{"formula": "HgPbSrO2Cl2", "sg": "No. 8", "case": "on the lattice of BaPbHgO2Cl2", "xc": "DD-RSH-CAM", "calculated minimum direct energy gap [eV]": 5.312}